Computed values

The (10-11) surface of HfNiSi (R-3m) (7.0 Å film) was studied in GGA-PBEsol, where its computed E_g equals 0.00 eV.

Within GAM, CaMg6Zn6 (P6/mmm) is found to have a computed E_g of 0.00 eV.

A (110)-oriented slab of Mo2Ti (thickness t ≈ 11 Å) was studied in HSE, where its computed E_g equals 0.00 eV.

Within HISS, Pd3Ge(010) surface (#62) (slab thickness = 3.9 Å) is found to have a computed E_g of 0.00 eV.

Within r²SCAN, LaSrO4(010) surface (#8) (slab thickness = 6.1 Å) is found to have a computed E_g of 0.00 eV.

Within HISS, the (110) surface of VNi2Zn (P4/mmm) (5.4 Å film) is found to have a computed E_g of 0.00 eV.

ordered ZnSe0.5Te0.5 (#8) was studied in HSE, where its computed E_g equals 1.97 eV. As measured, ZnSe0.5Te0.5 (alloy, F-43m) has a band gap of 2.3 eV.

The (010) surface of V9Cu (Cmmm) (7.9 Å film) was studied in HSE, where its computed E_g equals 0.00 eV.